Computed values

formula & symmetry & case & functional & result \\
\hline
trigonal SSe$_{7}$Ti$_{2}$W$_{2}$ & P3m1 & - & rev-vdW-DF2 & volume 20.8 Å³/atom \\
orthorhombic Ga$_{3}$Hf$_{2}$ & Cmcm & - & LDA & density of states within about 0.2 eV of the Fermi level 0.410 states/eV per atom \\
hexagonal BaGe$_{3}$O$_{4}$ & P-62c & - & PBEsol & formation energy -1.78 eV/atom \\
tetragonal F$_{4}$Tl$_{2}$V & I4/mmm & -1% biaxial strain in the (110) plane & PBEsol & net magnetic moment 0.40 μB/atom \\